First-principles data

We ran r2SCAN meta-GGA on H_i near the a-Al₂O₃/a-SiO₂ interface (1.5 Å into the amorphous SiO2 from interface 2, bonded to 1 O at charge +1, bonded to 1 Al at charge -1) (remark: one site in one model; its depth differs with its charge; the same calculation in HSE06 missed its lab check) and found that its transition level above valence band of amorphous Al2O3 (+1/-1) is 2.84 eV.